formula	symmetry	system	theory	adsorption energy of F by r2SCAN [eV]
AuCd-type MoIr(100) slab	-	slab: large	r2SCAN	-1.11
Co2Ir3(0001) slab	R-3m, no. 166	-	r2SCAN	0.51
CoB	Cmcm	(111) surface, slab: large	r2SCAN	-0.79
W2Pt2C	P63/mmc	(0001) surface, slab: large	r2SCAN	-0.05
Co21PdAl17Te2(001) slab	I4mm, no. 107	-	r2SCAN	0.68
Pd2AlTe(001) slab	P4/nmm, no. 129	-	r2SCAN	0.94
FeRuP(11-21) slab	P-62m, no. 189	slab: large	r2SCAN	-0.95
AgCu6O8(010) slab	Pmn21, no. 31	slab: large	r2SCAN	0.63
Sc3Mn4Fe14In4Sn14	Amm2	(100) surface	r2SCAN	-1.01
Fe8AuB8	Immm	(001) surface	r2SCAN	-0.43
Ti6Ru2C5	R-3m	slab: large	r2SCAN	-2.04
Ti9Pt2C8(110) slab	I4/mmm, no. 139	-	r2SCAN	-1.97
Ti2CSb2(0001) slab	P-3m1, no. 164	slab: large	r2SCAN	0.98
CrB-type HfAl	Cmcm	(001) surface, slab: large	r2SCAN	-2.63
KPb7Mo8O32(001) slab	P-4, no. 81	-	r2SCAN	1.27
Ti7TaO16	P-42m	(111) surface, slab: large	r2SCAN	-2.00
GaAl12	P-1, no. 2	-	r2SCAN	-1.51
rock-salt TaC(110) slab	-	slab: large	r2SCAN	-2.19
Ti3Au4C2(11-20) slab	P-3m1, no. 164	slab: large	r2SCAN	-3.03
Zr5CN4(10-110) slab	R-3m, no. 166	-	r2SCAN	-2.55
Ni5Pt4	I4/mmm	(301) surface	r2SCAN	-0.51
Y6Al3O(001) slab	Cmc21, no. 36	-	r2SCAN	-3.59
Hf8CN4(01-12) slab	R-3m, no. 166	-	r2SCAN	-2.74
Pt2Hf7N6(0001) slab	R-3m, no. 166	slab: large	r2SCAN	0.03
Ti3Ag2Al4	Cmmm	(010) surface	r2SCAN	-1.75
ZrTa5C5(010) slab	C2/m, no. 12	-	r2SCAN	-1.71
AgCuO2	C2/m	(20-1) surface, slab: large	r2SCAN	0.88
Ta4Co3Au2	I4/mmm	(110) surface, slab: large	r2SCAN	-2.07
GaZr4Sn3Te2Se2(110) slab	P-42m, no. 111	slab: large	r2SCAN	-2.50
LiMg9Zr10N20	I-4, no. 82	slab: large	r2SCAN	-0.21
Ru5Al6	Immm	-	r2SCAN	-1.73
LaCu3O4(110) slab	Pm-3n, no. 223	-	r2SCAN	-0.39